DFT results

When Mo(CO)6 adsorbed on a full inhibitor layer of trimethoxy(phenyl)silane (bound by SiPh(OMe)3 + H* → SiC8H11O2* + CH4O; 2.1 per nm²) on amorphous SiO2 with 4.1 OH/nm² (slab cell with a surface area of 1.45 nm²) is calculated with optB88-vdW//r2SCAN+rVV10 (remark: not checked against measurements; one patch of a glass that a learned potential made; the slab has a lower form), the non-dissociative adsorption energy (negative if bound) is -0.81 eV.